| formula | system | method | remark | initial-state In 1s binding energy relative to the average for indium in the defect-free film [eV] | initial-state In 1s core-level shift (CLS) from the same atom's binding energy in the pristine structure [eV] |
|---|---|---|---|---|---|
| low-density amorphous InGaZnO4 (5.24 g/cm³) | In atom (bonded to 5 O; 3.44 Å from the defect) at interstitial H (charge -1; as H on metal; nearest metals Ga at 1.6 Å, Zn at 1.7 Å, In at 3.3 Å, Ga at 3.4 Å and In at 3.4 Å) | r2SCAN | not checked against measurements; a learned potential made the glass; usually not the lowest form at this charge; without the cell's charged background, about 0.2 eV higher per unit of positive charge; with the core hole its sign may differ | 0.54 | 0.04 |